## Cu2Au2Ag (C2/c)
r²SCAN+rVV10+SOC results
D(E) averaged from about 0.4 eV below to about 0.4 eV above EF: 0.265 states/eV per atom
Au4Ag–Cu4Ag mixing energy (Immm endmembers as reference): -29.82 meV per atom